{"formula": "SiH2Cl2* → SiHCl2* + H* on Co/Si-terminated CoSi(100) with 2.6 acac per nm²", "case": "1.56 nm² cell, acac: acetylacetonate", "xc": "RPBE//rev-vdW-DF2", "remark": "it binds differently on the clean surface; the clean surface's cell may differ in width", "TS energy shift, covered minus clean surface, gas-referenced [eV]": 1.67}
{"formula": "a free-standing (111) film of 6 cation layers cut from monoclinic (P21/c) Hf0.5Zr0.5O2", "case": "Hf and Zr in alternate planes, bare, doped with 1 Ge for Hf per 49 Å² cell, dopants in the second cation layer", "xc": "LDA on r2SCAN+rVV10 geometries", "remark": "the same calculation in r2SCAN+rVV10 missed its lab check", "E_seg(Ge) vs. slab center, negative means segregation is favored [eV per Ge]": -0.409}
{"formula": "the reaction NiCl2* + H* → NiCl* + HCl* on Ni/Si-terminated NiSi(111) precovered with 2.6 H per nm²", "case": "1.16 nm² cell", "xc": "optB88-vdW//rev-vdW-DF2", "remark": "this method puts whole depositions too far uphill; the layer rearranges into a higher form than its reference, and a lower one may exist; it may split as it lands", "ΔrE for separately adsorbed species [eV]": 1.00}
{"formula": "amorphous indium gallium zinc oxide with an atomic ratio of In:Ga:Zn = 1:4:1", "case": "O atom (bonded to 3 Ga; 3.42 Å from the defect) at interstitial H (charge -1; as H on metal; nearest metals Ga at 1.6 Å, Ga at 1.6 Å, Ga at 2.5 Å, Ga at 3.1 Å and Ga at 3.3 Å)", "xc": "r²SCAN", "remark": "not checked against measurements; a learned potential made the glass; usually not the lowest form at this charge; includes a lasting rearrangement of the glass; without the cell's charged background, about 0.2 eV higher per unit of positive charge; with the core hole its sign may differ", "initial-state chemical shift of the O 1s binding energy from its mean in the defect-free film [eV]": -0.27, "initial-state O 1s core-level binding energy shift relative to the same atom in the defect-free structure [eV]": -0.06}
{"formula": "hydroxylated hexagonal La2O3(0001), with 10.0 OH per nm²", "case": "O atom (bonded to C, and to 2 La of the surface) of intact adsorbed acetic acid, coverage 0.83 per nm²", "xc": "r2SCAN+rVV10", "remark": "one of several forms of this termination; the surface is metastable, as it has a lower form; at best metastable, as a reacted form is lower; a bond of the surface opens", "bonded O–C distance [Å]": 1.33, "shortest O(adsorbate)–La(surface) bond length [Å]": 2.55, "longest adsorbate–surface O–La bond [Å]": 2.67, "height above the topmost non-hydrogen atom of the adsorbate-free surface [Å]": 0.2}
{"formula": "amorphous indium gallium zinc oxide with an atomic ratio of In:Ga:Zn = 3:2:1", "case": "Ga atom (bonded to 4 O; to 5 O without the defect; 2.38 Å from the defect) at an O vacancy with two H 2.1 and 4.1 Å away (charge +2; as one H on metal and a hydroxyl; the missing O was bonded to 1 In and 2 Ga; the metals nearest to the vacant site are Ga at 2.4 Å, In at 2.5 Å, Ga at 2.6 Å, In at 3.2 Å and In at 3.3 Å)", "xc": "r²SCAN", "remark": "such values missed their lab check; a learned potential made the glass", "gallium-71 quadrupolar coupling C_Q [MHz]": 20.9, "η (EFG)": 0.73}
{"formula": "aqueous Sc-N scission with HCl as the etching species (Sc(OH)2(H2O)-NHSc(OH)2(H2O) cluster for ScN)", "case": "3 additional explicit water molecules, 1 M preassociated etchant, incoming ligand binds to the metal first", "xc": "PBE0-D3(BJ)/SMD//B3LYP-D4", "remark": "this method missed its lab check; includes the metal's uptake of water; the metal may hold too few waters; forms with a further bridge, which can be much lower, were left out", "Gibbs energy of the Sc–N cleavage/H-transfer transition state TS2 at 25 °C relative to the reactants at infinite separation [kJ mol⁻¹]": -43.9, "ΔG of the product complex vs. separated reactants (25 °C) [kJ mol⁻¹]": -162.5}
{"formula": "a-In-Ga-O (cation ratio In:Ga = 2:1)", "case": "O atom (bonded to 3 In and 1 Ga; 3.57 Å from the defect) at two interstitial H from a split H2 (charge 0; as one H on metal and a hydroxyl; the metals nearest to either H are In at 1.7 Å, Ga at 2.5 Å, In at 2.7 Å, In at 2.8 Å and In at 3.0 Å)", "xc": "r²SCAN", "remark": "such values missed their lab check; a learned potential made the glass", "¹⁷O quadrupolar coupling constant C_Q [MHz]": -3.46, "η (EFG)": 0.72}
{"formula": "bare β-Si3N4(0001)", "case": "reaction Ti(NMe2)4 → Ti(NMe2)3* + NMe2* (dissociative adsorption), 1.50 nm² cell", "xc": "r2SCAN+rVV10", "remark": "this method missed its lab check on barriers; a lower path may exist", "Ea (from the adsorbed state) [eV]": 0.93, "barrier height measured from the separated reactants [eV]": -5.01}
{"formula": "α-Al2O3", "sg": "R-3c", "case": "C on O's site next to interstitial Cu, charge 0, C1 symmetry, local vibrational mode: the highest of 2", "xc": "RPBE at r2SCAN's lattice", "remark": "its lab check passed, but had no case like this", "wave number within the harmonic approximation [cm-1]": 963}
{"formula": "the reaction SiH4* → SiH3* + H* on Mo(110) precovered with 6.2 I per nm²", "case": "1.12 nm² cell", "xc": "RPBE//rev-vdW-DF2", "remark": "the saddle is mainly another motion than the bond's breaking; the clean surface's value is doubtful; it binds differently on the clean surface", "TS energy shift, covered minus clean surface, gas-referenced [eV]": 2.59}
{"formula": "gaseous Ni(Me-amd)2⁺", "case": "doublet, cation of: bis(N,N'-dimethylacetamidinato)nickel", "xc": "PBE0-D3(BJ)//ωB97X-D3(BJ)", "relative electronic energy of the quartet state (doublet = 0) [eV]": 0.67}
{"formula": "F-43m InAs host with yttrium incorporated at 1.56% of the indium lattice positions (2.8×10²⁰ cm⁻³)", "case": "ordered neutral dopants, r2SCAN+rVV10 lattice parameters of the pristine host, spin-orbit coupling neglected", "xc": "r²SCAN", "remark": "not checked against measurements", "M_rms·V_cell for dopant scattering of electrons (q = 0.45 Å⁻¹, states 1.25 eV from Ec) [eV Å³]": 120}
{"formula": "step AlI* → Al* + I* on the Al/Co-terminated CoAl(110) surface with a P precoverage of 5.5 nm⁻²", "case": "supercell area of 0.91 nm²", "xc": "r2SCAN+rVV10//rev-vdW-DF2", "remark": "the same calculation in rev-vdW-DF2 missed its lab check on clean surfaces' barriers; the slab's lower magnetic state isn't used", "transition-state energy relative to the gas-phase reactant [eV]": -2.26}
{"formula": "interstitial O near the interface of HfO2 on GaN(0001)", "case": "3.3 Å into the GaN from interface 1, the Ga face, (0001), of GaN against HfO2, bonded to 4 Ga at charge +2, bonded to 2 Ga + 1 N at charge 0", "xc": "TASK", "remark": "one site in one model; shallow levels aren't counted; includes a wider rearrangement of the stack; the defect moves or rebonds away from this site", "thermodynamically stable charge state for EF at the GaN valence band maximum [e]": 2, "thermodynamically stable charge state at EF = E_CBM in GaN [e]": 0.00}
{"formula": "individual Na atom on the (0001) surface of Ti", "xc": "r2SCAN+rVV10", "remark": "this method missed its lab check on metal adatoms", "adsorption energy relative to the free atom (negative = bound) [eV]": -1.820}
{"formula": "α-cristobalite SiO2(101) with 4.9 NH2 per nm²", "case": "band of the N-C stretch of CH2 bonded to C and N (mixed with the N-C stretch of CH3 bonded to N; 2 modes per cell) at the reacting site after the step N-H* + Hf(NEtMe)4 → N-Hf(NEtMe)3* + HNEtMe, 1.6 nm² cell", "xc": "r2SCAN+rVV10", "remark": "such values missed their lab check in r2SCAN+rVV10; one of several forms of this termination; the product may have lower forms", "intensity-weighted band centre (harmonic) [cm-1]": 1173}
{"formula": "an O vacancy near the interface of amorphous Hf0.5Zr0.5O2 on amorphous SiO2", "case": "1.2 Å into the amorphous Hf0.5Zr0.5O2 from interface 1, total charge 0, reaction: the O vacancy + H2 → 2 H on its cations", "xc": "r²SCAN", "remark": "one path at one site in one model; the H2 is bound to the site; the start differs between HSE06 and r2SCAN; not checked against measurements", "energy change from the isolated neutral site and gaseous H2 to the initial state [eV]": 0.49}
{"formula": "ferroelectric Pca21-phase ZrO2 with uncompensated V_O (1.56% of O sites)", "case": "(111) film, +2% biaxial strain, Zr32O63 supercell, uniform switching with O crossing the cation planes via Pbcm", "xc": "LDA", "remark": "the same calculation in r2SCAN+rVV10 missed its lab check; real films switch at far lower fields", "intrinsic coercive field from max. dE/dP along the path, forward switching [MV/cm]": 15.0, "theoretical intrinsic coercivity from the steepest slope of the polarization-reversal path, backward [MV/cm]": 15.1}
{"formula": "Si(110):H (1 H per top Si) + 1.6 HF/nm²", "case": "recoil ejection of SiHF2 from the surface, T = 0 K, supercell area 1.25 nm², one trajectory following a 4.869 eV outward normal recoil of the whole SiHF2 species, with its Si atom 0.91 Å deeper than the topmost atom and 1 Si–Si bond to the surface", "xc": "r2SCAN molecular dynamics", "peak restoring force F_max on SiHF2 [eV/Å]": 2.14, "outward z-displacement of SiHF2 at the point of maximum force [Å]": 0.790, "angle of departure from the surface normal as the recoiling SiHF2 comes clear [deg]": 14, "tangential translational energy of the SiHF2 fragment as it breaks free of the surface [eV]": 0.01, "E_kin (rot. + vib.) of the outgoing SiHF2 as it escapes the surface [eV]": 0.05, "slab kinetic energy at the moment of SiHF2 escape [eV]": 0.64}
{"formula": "a Si vacancy near the interface of SiO2 on relaxed Si0.5Ge0.5(001)", "case": "0.8 Å into the Si0.5Ge0.5 from interface 2, at a site bonded to 1 Ge + 2 O + 1 Si", "xc": "TASK", "remark": "one site in one model; the defect moves or rebonds away from this site; the same calculation in HSE06 missed its lab check", "trap energy ET − EV for the 0/-1 transition, with respect to the Si0.5Ge0.5 valence band [eV]": 0.06, "trap energy ET − EV for the -1/-2 transition, with respect to the Si0.5Ge0.5 valence band [eV]": 0.58}
{"formula": "the reaction Rh(CH2CHCH2)* → Rh* + CH2CHCH2* on Al/Rh-terminated RhAl(110) precovered with 3.0 Cl per nm²", "case": "1.01 nm² cell", "xc": "harmonic transition-state theory on optB88-vdW//rev-vdW-DF2", "remark": "the same calculation in rev-vdW-DF2 missed its lab check on clean surfaces' barriers; the layer rearranges into a higher form than its reference, and a lower one may exist; DFT didn't follow the whole path", "log10 of the rate constant of the forward reaction in s⁻¹ at 200 °C": 3.1, "log10 of the rate constant of the forward reaction in s⁻¹ at 300 °C": 4.8, "log10 of the rate constant of the forward reaction in s⁻¹ at 400 °C": 6.0}
{"formula": "α-PbO2-type TiO2 with 4 Sb for Ti and 1 Ti vacancy in 16 formula units", "case": "most stable arrangement identified, cell fully relaxed at 0 GPa", "xc": "PBEsol", "remark": "the same calculation in r2SCAN+rVV10 missed its lab check; the rutile cell can't hold a distortion that may lower it; these methods wrongly put other TiO2 phases below rutile; the α-PbO2-type cell's phonons weren't tested", "total energy with respect to the rutile phase [meV per formula unit]": 16.1}
{"formula": "ZrO2 (polar orthorhombic Pca2₁) doped with Al on 12.5% of the cation sublattice and charge-balanced by vacancies on 3.12% of O sites", "case": "(001) epitaxial film, +2% biaxial strain, alloy modeled by one Zr28Al4O62 SQS", "xc": "r2SCAN+rVV10", "remark": "the polar phase is strongly distorted; a more distorted form of the stress-free polar phase is lower", "average Born effective charge of Al [e]": 3.31, "average Born effective charge of Zr [e]": 5.27, "average Born effective charge of O [e]": -2.59}
{"formula": "amorphous SnO2", "case": "one He atom, at one cell's lowest site, centred 2.7 Å from the nearest atom of the undisturbed glass, closest contact He to O 2.71 Å", "xc": "PBE0-D3(BJ) on r2SCAN+rVV10 geometries", "remark": "not checked against measurements; a learned potential made the glass", "solution energy (relative to the free gas, negative if bound) [eV]": -0.02}
{"formula": "wurtzite aluminium nitride", "case": "Zr_Al–V_Al, charge -1, spin 1/2, about C1 symmetry, nucleus: Al with 4 N at 1.87 to 1.90 Å, 1.87 Å from the atom with the most spin", "xc": "HSE06", "remark": "the sign means little, as η is near 1", "e²qQ/h of ²⁷Al [MHz]": 3.88, "quadrupole asymmetry parameter": 0.90}
{"formula": "monoclinic hafnium(IV) oxide", "case": "Y_Hf–Zr_Hf, charge 0, spin 1/2, about C1 symmetry, nucleus: O with 3 Hf at 2.05 to 2.17 Å, 2.62 Å from the atom with the most spin", "xc": "DD-PBE0 on HSE06 geometries", "¹⁷O isotropic hyperfine coupling constant [MHz]": -14.9, "¹⁷O dipolar hyperfine coupling T (A∥ = a_iso + 2T) [MHz]": -16.0, "oxygen-17 quadrupole coupling constant (QCC) [MHz]": -1.45, "spin-up minus spin-down electron count in the atom's Voronoi cell [electrons]": 0.095}
{"formula": "the reaction Rh(cod)(Cp)* → Rh(cyclo[CCHCHCHCH])(cod)* + H* on Rh(211) precovered with 11.2 H per nm²", "case": "1.78 nm² cell, cod: 1,5-cyclooctadiene", "xc": "optB88-vdW//rev-vdW-DF2", "remark": "the same calculation in rev-vdW-DF2 missed its lab check on clean surfaces' barriers", "transition-state energy relative to the gas-phase reactant [eV]": -0.91, "TS energy shift, covered minus clean surface, gas-referenced [eV]": 1.54}
{"formula": "clean m-ZrO2(-111)", "case": "N atom (bonded to 2 C and Si) of intact adsorbed SiH3(NiPr2), θ = 0.75 nm⁻²", "xc": "r2SCAN ΔSCF on r2SCAN+rVV10 geometries", "remark": "not checked against measurements", "shift in N 1s binding energy from that of N bonded to 2 C and Si in SiH3(NiPr2) vapor [eV]": -0.72, "ΔEi of the N 1s level w.r.t. N bonded to 2 C and Si in gaseous SiH3(NiPr2) [eV]": 0.73, "ΔEFS(N 1s) vs. N(2 C, Si) in SiH3(NiPr2)(g) [eV]": -1.45}
{"formula": "crystalline SnF4", "sg": "I4/mmm", "case": "etch reaction SnF4(s) + NMe3(g) → SnF4(NMe3)(g)", "xc": "ωB97M-V//r2SCAN+rVV10", "remark": "only r2SCAN+rVV10 has a lab check's verdict", "net reaction energy per atom removed [eV]": 0.41}
{"formula": "diamond-cubic germanium", "case": "Nb_Ge, at the measured lattice, charge -1, spin 1, about Td symmetry, nucleus: Nb with 4 Ge at 2.53 Å, part of the defect and with the most spin", "xc": "HSE06", "spin-up minus spin-down electron count in the atom's Voronoi cell [electrons]": 1.630, "integrated s spin density inside the atomic PAW sphere [electrons]": 0.017, "p contribution to the site's PAW-sphere spin magnetisation [electrons]": 0.006, "d-orbital spin population in the atom's PAW sphere [electrons]": 1.282}
{"formula": "anatase titanium(IV) oxide", "case": "Al_Ti–Y_Ti, charge -1, spin 1/2, about Cs symmetry, nucleus: O with 1 Al at 1.89 Å and 2 Ti at 1.89 to 1.99 Å, 2.64 Å from the atom with the most spin, mean of 2 alike", "xc": "r2SCAN on HSE06 geometries", "remark": "this charge is never the stable one", "oxygen-17 quadrupole coupling constant (QCC) [MHz]": -0.92, "spin-up minus spin-down electron count in the atom's Voronoi cell [electrons]": 0.043}